Computed values

hydroxylated wurtzite ZnO(0001), with 5.6 bridging OH per nm², surface Zn atom (bonded to 4 O, and to I of the adsorbate; 1.1 Å below the adsorbate-free surface's top heavy atom) beside the adsorbed product of the step O-H* + SnI4 → O-SnI3* + HI, coverage 0.92 per nm² | HSE06 ΔSCF on r2SCAN+rVV10 geometries (remark: its lab check passed, but had no case like this; the slab has an unscreened polarization field; the slab's own field lowers the top's lines by roughly 0.2 eV against the substrate's; its calibration, in a metal, may not carry over; the product may have lower forms) | BE(Zn 2p3/2) relative to E_vac of the surface prior to adsorption (single-line experimental calibration): 1024.52 eV
bare zinc-blende ZnS(110), surface Zn atom (bonded to 3 S, and to Br of the adsorbate; 0.1 Å below the adsorbate-free surface's top heavy atom) beside reacted HBr (split into Br (on Zn) and H (on S)), adsorbed at a surface density of 0.82 × 10¹⁴ per cm² | r2SCAN ΔSCF on r2SCAN+rVV10 geometries (remark: its lab check passed, but had no case like this; its calibration, in a metal, may not carry over; other products may be lower) | BE(Zn 2p3/2) relative to E_vac of the surface prior to adsorption (single-line experimental calibration): 1026.85 eV